DFT results

Crystal & System & Theory & Remark & Quadrupole coupling C_Q of ¹⁷O [MHz] \\
\hline
amorphous InGaZnO4 generated with a cooling rate of 270 K/ps & O atom (bonded to 1 In and 3 Zn; 2.79 Å from the defect) at interstitial H (charge -1; as a hydroxyl; nearest metals Zn at 2.2 Å, Zn at 2.3 Å, In at 2.5 Å, In at 2.6 Å and In at 2.7 Å) & HSE06 on r²SCAN geometries & such values missed their lab check; a learned potential made the glass; metals trap two of the electrons, and in HSE06 such forms are almost never as stable as charge +1; includes a lasting rearrangement of the glass & 2.55 \\